DFT results

DD-RSH-CAM predicts that Pb on Sb's site in orthorhombic Sb2Se3 (Pnma) (on the 4c site with 6 Se neighbours at a mean 2.95 Å) has a nearest-neighbor Pb-Se distance (charge state +1) of 2.94 Å, an off-centre displacement of the Pb atom at charge +1 of 0.59 Å, a nearest-neighbor Pb-Se distance (charge state -1) of 2.92 Å and an off-centre displacement of the Pb atom at charge -1 of 0.26 Å.